We ran GGA-PBEsol on F diffusion along the coincidence interface of Rh(111) with bcc Ta(110) (coincidence lattice with 6:5 surface cells, θ = 19.5°, ε(Ta) = -0.4%, -2.4%) (remark: the same calculation in r2SCAN missed its lab check; an idealized interface; the defect probably lies lower away from the interface) and found that its interstitial F E_m ∥ [-101] is 0.01 eV and its interstitial F E_m ∥ [1-21] is 2.52 eV.